DFT results

## reconstructed adsorbate-free β-Ga₂O₃(010), recoil ejection of Ga from the surface, Ga held by 4 Ga-O bonds to the surface, 0.29 Å below the outermost atom, knocked at 50° to the outward normal with a random open azimuth, 20.55 eV recoil, single trajectory, 1.37 nm² slab cell, 0 K
r2SCAN molecular dynamics results
kinetic energy of the Ga along the normal (at 97.96 fs): 2.65 eV
kinetic energy of the Ga along the normal (at 117.53 fs): 2.20 eV
kinetic energy of the Ga along the normal (at 139.33 fs): 1.89 eV